Calculated properties

When AgNO3 (R3c) (uniaxial strain ε = +2% along [0001]) is calculated with DFT (PBEsol), the average lateral strain is -0.633 %.
When a two-dimensional structure of Ga3TeSeS is calculated with r2SCAN meta-GGA (remark: doubtful), the hole effective mass (harmonic mean over directions) is 3.845 m0.
When Hf3Ti2NbN6 (Amm2) (+4.5% uniaxial strain along [100], other dimensions held) is calculated with PET-MAD-S 1.6 (machine-learned potential), the E_strain is 31.20 meV atom⁻¹ and the uniaxial stress (tension positive) is 18.62 GPa.
When BaMn2Sb2 (I4/mmm) (uniaxial strain ε = +2.4% along [110]) is calculated with DFT-LDA (remark: not the ground state), the magnetic moment per atom is 1.36 μB per atom.